{"formula": "H2 adsorbed on Al-terminated θ-CuAl2(001) precovered with 2.7 (Cp) per nm²", "case": "1.83 nm² cell", "xc": "rev-vdW-DF2", "remark": "this method missed its lab check on clean surfaces; the clean surface's cell may differ in width", "shift in adsorption energy vs. the clean surface (positive if weaker) [eV]": -0.03}
{"formula": "H(ads) on Ru(10-15) precovered with C5H5 at 2.4 groups/nm²", "case": "1.69 nm² cell", "xc": "r2SCAN+rVV10//rev-vdW-DF2", "remark": "the same calculation in rev-vdW-DF2 missed its lab check on clean surfaces; the search may have missed a lower arrangement of the layer; the clean surface's cell may differ in width", "shift in adsorption energy vs. the clean surface (positive if weaker) [eV]": 0.05}
{"formula": "Al(C2H5)3 adsorbed on Al/Ni-terminated NiAl(110) precovered with 1.8 (Cp) per nm²", "case": "1.64 nm² cell", "xc": "rev-vdW-DF2", "remark": "this method missed its lab check on clean surfaces; the clean surface's cell may differ in width", "shift in adsorption energy vs. the clean surface (positive if weaker) [eV]": -0.01}
{"formula": "Al(CH3)3F adsorbate on Al-terminated RuAl(100) bearing 16.7 F atoms nm⁻²", "case": "1.07 nm² cell", "xc": "RPBE//rev-vdW-DF2", "remark": "the same calculation in rev-vdW-DF2 missed its lab check on clean surfaces; the surface itself rearranges; an adsorbed state may be short-lived; the search may have missed a lower arrangement of the layer; it binds differently on the clean surface", "shift in adsorption energy vs. the clean surface (positive if weaker) [eV]": 2.40}
{"formula": "O2* on O-precovered Rh(211), 16.9 O nm⁻²", "case": "1.07 nm² cell", "xc": "r2SCAN+rVV10//rev-vdW-DF2", "remark": "the same calculation in rev-vdW-DF2 missed its lab check on clean surfaces; the surface itself rearranges; the energy of spin polarization is rev-vdW-DF2's; the layer rearranges into a higher form than its reference, and a lower one may exist; an adsorbed state may be short-lived; it may split as it lands; the layer has a lower arrangement that the search missed; may include a further rebuilding of the surface; the layer is metastable; the slab's lower magnetic state isn't used", "shift in adsorption energy vs. the clean surface (positive if weaker) [eV]": -0.12}
{"formula": "MoO2Cl* on Si-precovered Mo(110), 16.9 Si nm⁻²", "case": "1.12 nm² cell", "xc": "RPBE//rev-vdW-DF2", "remark": "the same calculation in rev-vdW-DF2 missed its lab check on clean surfaces; an adsorbed state may be short-lived", "shift in adsorption energy vs. the clean surface (positive if weaker) [eV]": 1.37}
{"formula": "Si2H6 on Si-terminated C54 TiSi2(111) with preadsorbed CH3CH(CH3)O (4.4 nm⁻²)", "case": "1.36 nm² cell", "xc": "rev-vdW-DF2", "remark": "this method missed its lab check on clean surfaces; the surface itself rearranges; the layer rearranges into a lower form than its reference; an adsorbed state may be short-lived; the search may have missed a lower arrangement of the layer; it binds differently on the clean surface", "shift in adsorption energy vs. the clean surface (positive if weaker) [eV]": 0.34}
{"formula": "H2O(ads) on CoSi2(111) with Si termination and a precoverage of 16.1 Si/nm²", "case": "1.12 nm² cell", "xc": "r2SCAN+rVV10//rev-vdW-DF2", "remark": "the same calculation in rev-vdW-DF2 missed its lab check on clean surfaces; it binds differently on the clean surface", "shift in adsorption energy vs. the clean surface (positive if weaker) [eV]": 0.27}
{"formula": "Ta(CH3O)5 adsorbed on Al-terminated Al3Ta(110) precovered with 17.2 Al per nm²", "case": "1.86 nm² cell", "xc": "RPBE//rev-vdW-DF2", "remark": "the same calculation in rev-vdW-DF2 missed its lab check on clean surfaces; an adsorbed state may be short-lived", "shift in adsorption energy vs. the clean surface (positive if weaker) [eV]": 1.23}
{"formula": "CH2 adsorbed on CO-precovered Ir(111) with 7.8 CO per nm²", "case": "1.03 nm² cell", "xc": "rev-vdW-DF2", "remark": "this method missed its lab check on clean surfaces; the layer rearranges into a higher form than its reference, and a lower one may exist; an adsorbed state may be short-lived", "shift in adsorption energy vs. the clean surface (positive if weaker) [eV]": 0.40}
{"formula": "atomic H adsorbed on Ni/Si-terminated NiSi(111) precovered with 0.6 iPr-dad per nm²", "case": "1.54 nm² cell, iPr-dad: 1,4-diisopropyl-1,4-diazabutadiene", "xc": "r2SCAN+rVV10//rev-vdW-DF2", "remark": "the same calculation in rev-vdW-DF2 missed its lab check on clean surfaces; the clean surface's cell may differ in width", "shift in adsorption energy vs. the clean surface (positive if weaker) [eV]": -0.02}